We ran r2SCAN+rVV10 on monoclinic KBi₂ [P2₁/m] and found that its modulus of rigidity (G) is 8 GPa and its Young modulus is 21 GPa.
We ran r2SCAN+rVV10 on monoclinic Ca₃Pb₃Bi₆Te₁₆ [C2/m] and found that its magnetization M is 0.00 μB per atom.
We ran HSE06 on trigonal Li₂PaCl₆ [P3̄1c] and found that its calculated Eg^dir is 3.39 eV and its bandgap calculated with spin–orbit coupling (SOC) is 3.17 eV.
When the (311) face of cubic ScNi₄Ge [F4̄3m] (NM calculation) is calculated with r2SCAN, the surface energy is 1.76 J/m².
When 2H-NaTaS₂ is calculated with r2SCAN, the modulus of rigidity (G) is 57 GPa and the Young modulus is 141 GPa.
We ran r2SCAN on a neutral vacancy on the silicon sublattice in monoclinic SiC (silicon carbide) [P2₁] and found that its change in net magnetic moment per vacancy is 0.00 μ_B.
When tetragonal Sc₃AsSe [P4/nmm] is calculated with r2SCAN, the mean atomic volume is 20.1 Å^3/atom.
We ran r2SCAN on defect pyrochlore CsTaTeO₆ [Imma] and found that its mean atomic volume is 15.2 Å^3/atom.